1. HfZrO4 (space group Pc), Co on Hf's site, net spin 4 μB at charge +1 and 5 μB at charge 0, in a metastable form at charge +1: DFT-r2SCAN (remark: the same atoms are lower as another defect; may be a broken-symmetry spin state; a lower electronic state was found; the spin is unsure) ΔQ (+1/0) 2.75 amu^½ Å, max. atomic displacement, +1/0 0.24 angstrom